Calculated properties

* amorphous SiO<sub>2</sub> with 4.1 OH groups/nm², C atom (in C3H6O; bonded to 3 H and C; C-C 1.51 Å) of reacted acetone (inserted into a surface Si-O bond), coverage 0.69 per nm²: r²SCAN on r²SCAN+rVV10 geometries (remark: one small patch, and a learned potential made the glass; the surface is metastable, as it has a lower form; other products may be lower) Bader charge on C in the ground state 0.07 e, Q<sub>Bader</sub> of C (final state, incl. core-hole charge) -1.11 e, Bader electrons gained by the adsorbate upon core-hole creation (overestimates the charge transfer) 0.17